DFT results

DFT (PBE) predicts that Mg substituting for Li in LiSnCl3 (R3c) (1 in 6) has a substitution energy of 1.28 eV.

PBE+D3(BJ) gives In incorporated on the Cd sublattice (In(Cd)) in ordered Zn0.75Cd0.25Se (P-43m) (site fraction 1/4) (remark: doubtful: it includes the strain energy of another functional's geometry) a substitution energy of 1.11 eV.

DFT (PBE) predicts that N substituting for S in Hf2S (P63/mmc) (1 in 8) has a substitution energy of 0.83 eV.

PET-OMat-S (machine-learned potential) predicts that As incorporated on the S sublattice (As(S)) (site 1 of 6) in ordered Hg0.5Zn0.5S (P3m1) (site fraction 1/18) has a substitution energy of 1.47 eV.